DFT results

TaTi3C2 [No. 164] by optB88-vdW (remark: doubtful: it includes the strain energy of another functional's geometry) => mixing energy relative to Ti2C and Ta2C in the P-3m1 structure 3.803 meV/atom
Ta5Ti3C4 [No. 8] by HSE06 (remark: doubtful: the cell and its end members may not have kept one structure) => mixing energy relative to Ti2C and Ta2C in the P-3m1 structure 9.051 meV/atom